Computed values

| Formula | System | Method | Remark | q_IAO(N) in the ground state [e] |
|---|---|---|---|---|
| a-SiO2/a-InGaZnO4 stack (model 2) | added N atom (bonded to 2 O at 1.33 Å and 1 Ga at 2.23 Å; 3.4 Å into the amorphous InGaZnO4 from the interface) at N on O's site with added H (charge +5; spin moment 1 μB; 0.9 Å into the amorphous InGaZnO4 from the interface) in a stack | HSE06 hybrid DFT | one small model of the interface; includes a wider rearrangement of the stack; an unsure alignment; atoms move off their sites | 0.14 |
| Al2SiO5/GaN(0001) interface | N atom (bonded to 1 Si at 1.71 Å and 3 Ga at 2.00 to 2.13 Å; bonded to the added Si; 1.5 Å into the GaN from the interface at the Ga face (0001) of GaN) at a Ga dangling bond (backed by three N) with Si in place of the Ga (charge +2; 1.4 Å into the GaN from the interface at the Ga face (0001) of GaN) in a stack | HSE06 hybrid DFT | one small model of the interface | -0.91 |
| nitrided SiO2 film on the polar 4H-SiC surfaces | N atom (bonded to 3 Si at 1.78 to 1.80 Å; 2.8 Å from the defect's centre; 1.0 Å into the 4H-SiC from the interface at the C face (000-1) of 4H-SiC) at interstitial H (charge -1; 0.5 Å into the amorphous SiO2 from the interface at the C face (000-1) of 4H-SiC) in a stack | HSE06 hybrid DFT | one small model of the interface; its carriers may lie in a trap of the stack's own; the H stays a proton, with its electrons on the stack's own atoms | -1.03 |
| Si3N4 on the polar faces of GaN | N atom (bonded to 2 Si at 1.76 to 1.77 Å and 1 Ga at 1.97 Å; 2.6 Å from the defect's centre; 1.1 Å into the amorphous Si3N4 from the interface at the Ga face (0001) of GaN) at an N dangling bond (backed by two Si and one Ga) (charge 0; spin moment 1 μB; 1.2 Å into the amorphous Si3N4 from the interface at the Ga face (0001) of GaN) in a stack | HSE06 hybrid DFT | one small model of the interface; the carrier is trapped on other atoms nearby | -0.78 |